Computed values

When rock salt AlN with As on 8.33% of the anion sites (variable-cell relaxation to zero stress, Al48N44As4 supercell) is calculated with PBEsol (remark: the same calculation in HSE06 missed its lab check), the theoretical VBM–CBM gap (counting any defect levels) is 1.37 eV.

When the second intermediate in the aqueous cleavage of the Si-O bond of Si(OH)2-O in the ring Si(OH)2O(SiH2O)3 (a cluster model of SiO2) by two HF (3 further explicit waters, etchant at 1 mol/L, its parts already together, associative path; at this point: adduct) is calculated with B3LYP-D4/C-PCM, the silicon–oxygen separation along the bond to the leaving group is 1.652 Å, the new-bond length d(Si–F) is 1.708 Å and the entering group–reaction centre–leaving group bond angle is 93 °.